Computed values

wurtzite InN (space group No. 186), Zn(In), charge -1 / DFT (PBEsol) (remark: the host's gap nearly or wholly closes in this functional) / k_stretch(Zn–N) for the 4 nearest N atoms: 3.2 eV/Å²